DFT results

compound	system	functional	remark	result
the reaction MoO2(CH3)Br* + H* → MoO2Br* + CH4* on Mo(110)	-	harmonic transition-state theory on rev-vdW-DF2	this method missed its lab check on barriers; only an estimate, as no saddle converged	log10 of the forward rate constant in s⁻¹ (200 °C, per site at unit coverages) -3.7; log10 of the forward rate constant in s⁻¹ (300 °C, per site at unit coverages) -0.6; log10 of the forward rate constant in s⁻¹ (400 °C, per site at unit coverages) 1.6; log10 of the backward rate constant in s⁻¹ (300 °C, per site at unit coverages) 1.2
the reaction Ru(cymene)(chd)* + O* → Ru(cymene)* + cyclo[CH(O)CH2CH2CHCHCH]* on Ru(10-15)	chd: 1,3-cyclohexadiene, cymene: p-cymene	harmonic transition-state theory on r²SCAN+rVV10//rev-vdW-DF2	the same calculation in rev-vdW-DF2 missed its lab check on barriers; the barrier may be far too high, as the path may not begin at the reactant's lowest pose	log10 of the forward rate constant in s⁻¹ (200 °C, per site at unit coverages) -19.8; log10 of the forward rate constant in s⁻¹ (300 °C, per site at unit coverages) -14.0; log10 of the forward rate constant in s⁻¹ (400 °C, per site at unit coverages) -9.9; log10 of the backward rate constant in s⁻¹ (300 °C, per site at unit coverages) -8.2
elementary step COH* + * → OH* + C* on Rh(111)	-	harmonic transition-state theory on r²SCAN+rVV10//rev-vdW-DF2	the same calculation in rev-vdW-DF2 missed its lab check on barriers; the slab's lower magnetic state isn't used	log10 of the forward rate constant in s⁻¹ (200 °C) -5.2; log10 of the forward rate constant in s⁻¹ (300 °C) -2.1; log10 of the forward rate constant in s⁻¹ (400 °C) 0.0; log10 of the backward rate constant in s⁻¹ (300 °C, per site at unit coverages) 1.0
the reaction CH3CH(CH2)OH* → CH3C(CH2)OH* + H* on Ir(111)	-	harmonic transition-state theory on RPBE//rev-vdW-DF2	-	log10 of the forward rate constant in s⁻¹ (200 °C) 10.4; log10 of the forward rate constant in s⁻¹ (300 °C) 10.9; log10 of the forward rate constant in s⁻¹ (400 °C) 11.3; log10 of the backward rate constant in s⁻¹ (300 °C, per site at unit coverages) 9.9